Simulation summary

Li<sub>3</sub>Cr<sub>3</sub>VO<sub>8</sub> (C2/m, No. 12) | PBE+U | atomic volume 9.8 Å³ per atom
TiNiSi<sub>4</sub> (Amm2, No. 38) | MACE-MPA-0 (machine-learned potential) | atomic volume 13.0 Å³ per atom
HgSTe<sub>4</sub> (Pmmn, No. 59) | PBE | atomic volume 33.2 Å³ per atom
RuCoSi<sub>4</sub> (R-3m, No. 166), under 4 GPa | PBE | atomic volume 13.8 Å³ per atom
TiTa2W2Cr (C2/m) | PBEsol | atomic volume 15.9 Å³ per atom
CoNi<sub>3</sub>Ge<sub>2</sub>Si<sub>2</sub> (Pm, No. 6), ε<sub>biax</sub> = +2.4% in the (001) plane | SevenNet-0 (machine-learned potential) | atomic volume 12.9 Å³ per atom
SnGe<sub>3</sub>O<sub>8</sub> (Immm, No. 71) | PBEsol | atomic volume 10.1 Å³ per atom
SnSiGe<sub>2</sub> (Pm, No. 6), Pm ordering, 44% unlike pairs | PET-MAD-S 1.6 (machine-learned potential) | atomic volume 24.9 Å³ per atom